DFT results

Ta3Al3C (Fd-3m), (111) surface by r²SCAN => CO adsorption energy (r2SCAN) -2.28 eV
BiIrSe (100) (P2_13) by r²SCAN => CO adsorption energy (r2SCAN) -2.33 eV, NH3 adsorption energy (r2SCAN) -1.31 eV, r2SCAN adsorption energy difference (CO minus NH3) -1.02 eV
In9PSn7Te15 (02-21) (R-3m) by r²SCAN => CO adsorption energy (r2SCAN) -0.32 eV
AlMgPt2 (110) (Fm-3m), slab: large by r²SCAN => CO adsorption energy (r2SCAN) -1.04 eV
Au3BeCu6Zn5 (Imm2), slab: large by r²SCAN (remark: −0.67 eV on another face) => CO adsorption energy (r2SCAN) -1.06 eV
La12Ni16Sb3Sn29Sr4 (Cmm2) by r²SCAN (remark: −1.89 eV on another face) => CO adsorption energy (r2SCAN) -2.29 eV
NaIr2Si2 (P4/mbm), (110) surface by r²SCAN => CO adsorption energy (r2SCAN) -2.30 eV
Hf2O6Ti (311) (Pbcn) by r²SCAN => CO adsorption energy (r2SCAN) -0.74 eV, H2O adsorption energy (r2SCAN) -1.79 eV, r2SCAN adsorption energy difference (CO minus H2O) 1.05 eV
InNb2O5 (001) (Pnma), slab: large by r²SCAN => CO adsorption energy (r2SCAN) -0.15 eV
O7V3 (001) (C2/m), slab: large by r²SCAN => CO adsorption energy (r2SCAN) -0.12 eV
Cu2ReCl6 (Pnn2), (100) surface, slab: large by r²SCAN => CO adsorption energy (r2SCAN) -0.83 eV
Au2Ta9 (001) (P4/nmm), slab: large by r²SCAN => CO adsorption energy (r2SCAN) -0.87 eV